Calculated properties

crystal	space group	case	theory	remark	result
alpha-SnO	-	arsenic interstitial (As_{i})	DD-RSH-CAM	-	nearest-neighbour distance d_NN of As (neighbour: Sn), charge 0 2.41 Å; nearest-neighbour distance d_NN of As (neighbour: Sn), charge -1 2.36 Å
unsupported 12-cation-layer (101) slab cleaved from ferroelectric o-ZrO2 (Pca21)	-	polarization along c, 1 OH⁻ adsorbed on the positive surface and 1 H⁺ on the negative surface per 37 Å² cell	PBEsol on r2SCAN+rVV10 geometries	not checked against measurements; rough, as the bare film leaves this phase	reaction energy relative to the bare film per pair of charges added to the surfaces, with uptake of H2O (negative if favorable) -2.724 eV
La-substituted wurtzite AlN (4.17% cation-site substitution)	-	zero stress, one Al46La2N48 special quasirandom structure (SQS)	r2SCAN+rVV10	-	ECN of Al 4.0; mean interatomic distance from Al to its bonded neighbors 1.897 Å; ECN of La 4.0; mean interatomic distance from La to its bonded neighbors 2.299 Å; ECN of N 3.9; mean interatomic distance from N to its bonded neighbors 1.898 Å
reaction 12 NiSi2(s) + Ni(Me-amd)2(g) → Si3N4(s) + 13 NiSi(s) + 8 SiC(s) + 9 H2(g)	-	Me-amd: N,N'-dimethylacetamidinate	rev-vdW-DF2	this method missed its lab check, putting depositions too far uphill	electronic contribution to the reaction energy -12.67 eV; reaction Gibbs energy at 200 °C with all gaseous species at partial pressures of 1 bar -17.75 eV; reaction Gibbs energy at 300 °C with all gaseous species at partial pressures of 1 bar -18.40 eV; reaction Gibbs energy at 400 °C with all gaseous species at partial pressures of 1 bar -19.08 eV
gas-phase dissociation SiF(OEt)⁺ → SiF⁺ + OEt	-	-	ωB97M-V//ωB97X-D3(BJ)	not checked against measurements; a structure keeps a stray imaginary mode	dissociation energy at 0 K 2.74 eV
bare Pt(111) surface	-	ordered monolayer of the thiol C8H18S (R-SH → RS* + ½ H2, R = octyl)	BEEF-vdW on rev-vdW-DF2 geometries	this kind of calculation missed its lab check	SAM packing density with the lowest energy per adsorbate (3.75 vs 4.28 vs 5) 3.75 molecules/nm²
CHCHCC* dissociation into C2H2* and C2* on Mo(110)	-	-	RPBE//rev-vdW-DF2	-	forward barrier E_a,fwd, referenced to the adsorbed reactant 0.31 eV
Si(100)-(2×1), with one H on each dimer atom	-	F atom (bonded to Ta; F-Ta 1.84 Å) of intact adsorbed TaF5, coverage 0.85 per nm²	PBEsol ΔSCF on r2SCAN+rVV10 geometries	not checked against measurements	F 1s XPS chemical shift with respect to the F atom of gas-phase TaF5 that is bound to Ta and lies 1.84 Å from its non-hydrogen neighbour -2.08 eV
amorphous InGaZnO4 of low density (5.53 g/cm³)	-	Zn atom (bonded to 4 O; 3.56 Å from the defect) at an O vacancy holding one H (charge -1; as H on metal; the missing O was bonded to 2 In, 1 Ga and 1 Zn; nearest metals Zn at 1.9 Å, Ga at 2.0 Å, In at 2.6 Å, In at 2.8 Å and Ga at 3.2 Å)	LAK on r2SCAN geometries	such values missed their lab check; a learned potential made the glass; metals trap two of the electrons, and in HSE06 such forms are almost never as stable as charge +1	C_Q(⁶⁷Zn) 21.5 MHz
one Sb atom on a substrate-free 1T-PtSe2 single layer with an isolated Se vacancy in the upper atomic plane of Se	-	-	rev-vdW-DF2 on r2SCAN+rVV10 geometries	not checked against measurements; may not be converged	penetration barrier from above, relative to the landing site 3.02 eV; permeation barrier through the sheet from the lower side, relative to the adsorption site where the atom lands 1.09 eV
hydroxylated (-111) face of monoclinic-phase HfO2 bearing 2.3 terminal and 2.3 bridging OH groups per square nanometer	-	N atom (in C6H16HfN2; bonded to 2 C and Hf) of the adsorbed product of the step O-H* + O-Hf(NEtMe)3* → (O)2Hf(NEtMe)2* + HNEtMe (earlier: Hf(NEtMe)4 binds at O-H and loses NEtMe as HNEtMe), θ = 0.76 nm⁻²	PBEsol ΔSCF on r2SCAN+rVV10 geometries	not checked against measurements; the product may have lower forms	N 1s CLS (reference: N bound to 2 C and 1 Hf in gas-phase TEMAHf) -0.16 eV
gaseous Se(hmds)2	-	hmds: bis(trimethylsilyl)amido	PBE0-D3(BJ)	-	magnitude of the dipole moment 0.34 D; E_HOMO -5.78 eV; calculated HOMO/LUMO gap, ΔE_H-L 5.38 eV; E_ZPE 1204.4 kJ mol⁻¹; standard molar entropy S°_m(298 K) 841 J/(mol K); harmonic IR peak position of the most intense band 867 cm-1
amorphous SiO2 with a methylated surface, used as a model of SiOCH, having 2.8 Si-CH3 and 1.4 OH per square nanometer	-	reaction O-H* + Ru(EtCp)2 → O-Ru(EtCp)* + EtCpH (Ru(EtCp)2 = bis(ethylcyclopentadienyl)ruthenium) at a full inhibitor layer of HCOOH (bound by HCOOH + OH* → CHO2* + H2O; 1.4 per nm²), less one molecule per cell,, supercell area of 1.45 nm²	optB88-vdW//r2SCAN+rVV10	not checked against measurements; one patch of a glass that a learned potential made; the slab may have a lower form	saddle-point energy relative to the isolated reactants 1.45 eV; E_TS − E_IS, with the adsorbed state as initial state (IS) 2.33 eV; ΔE‡ shift of the TS level by the inhibitor (inhibited − uninhibited, best site on each) 0.64 eV; final-state energy with products adsorbed, relative to reactants at infinite separation 0.67 eV; reaction energy between isolated reactants and isolated products 2.13 eV
gas-phase dissociative ionization e⁻ + ZnCp → Zn⁺ + Cp + 2 e⁻	-	-	B2GP-PLYP-D3(BJ)//ωB97X-D3(BJ)	not checked against measurements	thermodynamic threshold (T = 0 K) 10.02 eV
gas-phase dissociation TiCp(NH2) → TiCp + NH2	-	-	PBE0-D3(BJ)//ωB97X-D3(BJ)	not checked against measurements; a ground state's spin is unsure	dissociation energy at 0 K 4.14 eV
Nb2CP MAX phase	-	at the r2SCAN equilibrium geometry	PBEsol + Boltzmann transport with a constant mean free path	not checked against measurements	relative resistivity change in a transverse magnetic field (orbital effect, averaged over three axes, B times mean free path of 100 T nm) 1.1 %; relative resistivity change in a transverse magnetic field (orbital effect, averaged over three axes, B times mean free path of 1000 T nm) 31 %; longitudinal orbital magnetoresistance Δρ/ρ at Bℓ = 100 T nm, averaged over three axes 0.45 %; longitudinal orbital magnetoresistance Δρ/ρ at Bℓ = 1000 T nm, averaged over three axes 13 %
an isolated pair of neutral Na and Ba atoms	-	lowest electronic state found, relative to the separate atoms	scalar-relativistic ωB97M-V	not checked against measurements	interatomic potential energy U(r) at r = 1.8 Å 8.663 eV; interatomic potential energy U(r) at r = 2 Å 4.967 eV; interatomic potential energy U(r) at r = 2.2 Å 3.045 eV; interatomic potential energy U(r) at r = 2.4 Å 1.981 eV; interatomic potential energy U(r) at r = 2.6 Å 1.338 eV; interatomic potential energy U(r) at r = 2.8 Å 0.732 eV
neutral Cl atom interacting with a neutral Pb atom in vacuum	-	lowest state found, classical two-body scattering using the repulsive portion of V(R), COM collision energy	scalar-relativistic CCSD(T)	not checked against measurements; less sure, as one determinant describes the pair poorly	σ_m at 3000 eV 0.779 Å²
beta-Si3N4	-	carbon–hydrogen complex (C_{Si}–H_{i}), total magnetization (μB): 1 for q = 0, 0 for q = -1, metastable minimum for q = 0	r²SCAN	it has rearranged away from the named sites; one charge is never the lowest (negative U); such energies were too low in their lab check	vertical emission energy for radiative electron capture at charge state 0 2.90 eV; vertical absorption energy for exciting an electron from the defect at charge -1 to the conduction band 4.55 eV; photon energy of vertical emission on hole capture at charge -1, if radiative 0.44 eV; E_opt (vertical), hole photoionization to the valence band from charge 0 2.09 eV
a-InGaZnO (In:Ga:Zn = 4:1:1)	-	O atom (bonded to 2 In and 1 Ga; to 3 In and 1 Ga without the defect; 3.33 Å from the defect) at interstitial H (charge +1; as a hydroxyl; nearest metals Zn at 2.2 Å, Zn at 2.3 Å, In at 2.7 Å, In at 2.7 Å and In at 2.8 Å)	r²SCAN	not checked against measurements; a learned potential made the glass; includes a lasting rearrangement of the glass; without the cell's charged background, about 0.2 eV higher per unit of positive charge; with the core hole its sign may differ	O 1s binding energy shift in the initial-state approximation, relative to the O mean in the pristine film 0.18 eV; O 1s binding energy shift in the initial-state approximation, relative to the same atom without the defect 0.20 eV
Ti(cyclo[CCHCHCHCH])(CH3)2Cp adsorbed on Si-terminated TiSi(210) (axes b < c < a)	-	-	optB88-vdW//rev-vdW-DF2	the same calculation in rev-vdW-DF2 missed its lab check	formation energy with Ti(s), CH4(g) and H2(g) as reference states 9.95 eV
HfZrO4	P-1	F on O's site, an ordered alloy, on the 2i site with 1 Hf + 2 Zr + 1 O neighbours at a mean 2.20 Å, in the growth that favours it most, with chemical potentials relative to the elements of -4.97 eV for F and -5.42 eV for O	r2SCAN with HSE06 band edges	not checked against measurements	formation energy E_f of the defect with charge +1 for a Fermi level at the top of the valence band -4.17 eV; formation energy with the Fermi level at midgap -1.49 eV
ZB ZnS(110) at a coverage of 1 H2S per top-layer Zn (2/3 as H2S*, 1/3 as SH* + H*)	-	band of the torsion of SH bonded to Zn (mixed with the torsion of SH2 bonded to Zn; the lower in wavenumber of 2 such; one mode per cell), simulation cell of 1.2 nm²	r2SCAN+rVV10	not checked against measurements	out-of-plane IR intensity per cell 0.1 km/mol
magnesium and tantalum co-doped AlN, hexagonal BN-like polymorph with planarity enforced, 25% and 12.5% of cation sites respectively	-	zero stress, one Al30Mg12Ta6N48 special quasirandom structure (SQS)	r2SCAN+rVV10	not checked against measurements	a-axis lattice constant 3.404 Å; c lattice parameter 4.224 Å
the reaction TaH2Cp2* → TaH2(Cp)* + (Cp)* on Si-terminated TaSi2(10-12)	-	-	rev-vdW-DF2	this method puts whole depositions too far uphill; the surface itself rearranges	reaction energy for separately adsorbed reactants and products -0.77 eV
Ir(cyclo[CH2CHCHCHCHCH])(EtCp) adsorbed on Ir(111)	-	-	rev-vdW-DF2	this method missed its lab check	formation energy with Ir(s), CH4(g) and H2(g) as reference states 10.73 eV
interstitial hydrogen in amorphous indium zinc oxide (In:Zn = 1:1)	-	model 6 (162 atoms/cell)	HSE06 (relaxed in HSE06)	a learned potential made the glass; not checked against measurements; the RPA puts such levels lower in energy	energy below the CB edge at which the formation energies of the most stable +1 site and the most stable -1 site cross (hydride only for charge -1) -0.85 eV
Mo(C6H6)2(ads) on Si0.5Ge0.5(100)-(2×1)-H, with two H per dimer, one on each atom	-	adsorbed without dissociation, 0.82/nm²	HSE06-D3//r2SCAN+rVV10	not checked against measurements; the gap nearly closes, so it's sensitive to the cell and method; one random arrangement of the alloy	adsorption energy E_ads (negative = exothermic) -0.73 eV
clean W(110) surface	-	reaction [C6H4N3]H* + Hf(NMe2)4 → [C6H4N3]Hf(NMe2)3* + HNMe2 (Hf(NMe2)4 = tetrakis(dimethylamido)hafnium) at a full inhibitor layer of benzotriazole (bound by benzotriazole → C6H5N3*; 2.0 per nm²), at a gas pressure of 10 Pa, in a 1.48 nm² simulation cell	transition-state theory on r2SCAN+rVV10	not checked against measurements; with estimated vibrations	log10(r_net / s⁻¹) per site at 150 °C, competing reactions neglected 3.9; log10(r_net / s⁻¹) per site at 250 °C, competing reactions neglected 2.2; log10(r_net / s⁻¹) per site at 350 °C, competing reactions neglected 0.8
antipolar o-ZrO2 (Pbca) with 3.12% Mg cation substitution compensated by 1.56% vacancies on the O sublattice	-	film constrained in plane to the (111) net of the polar phase, biaxially strained by -1%, own lowest-energy orientation, alloy modeled by one Zr31MgO63 SQS	r²SCAN	not checked against measurements	ΔE vs. polar Pca21 film -10.2 meV per formula unit
reaction Me-amd* + HI* → HMe-amd* + I* on Cu(111)	-	HMe-amd: N,N'-dimethylacetamidine, Me-amd: N,N'-dimethylacetamidinate	RPBE//rev-vdW-DF2	probably too high; no saddle, as the path falls straight to the products	activation energy along the proposed path, from separately adsorbed reactants 0.00 eV
clean C54-TiSi2(001) surface	-	reaction MoCp2H2 → MoH2(C5H5)* + C5H5* (MoCp2H2 = bis(cyclopentadienyl)dihydridomolybdenum), at a gas pressure of 10 Pa, in a 1.57 nm² simulation cell	transition-state theory on rev-vdW-DF2//r2SCAN+rVV10	this method missed its lab check on sticking probabilities; a higher saddle may lie on the way; other bonds change too; the adsorbed molecule has a nearly broken bond; the slab has a lower form; with estimated vibrations	log10(r_net / s⁻¹) per site at 150 °C, competing reactions neglected 1.3; log10(r_net / s⁻¹) per site at 250 °C, competing reactions neglected 3.6; log10(r_net / s⁻¹) per site at 350 °C, competing reactions neglected 4.1; log10(r_net / s⁻¹) per site at 450 °C, competing reactions neglected 4.1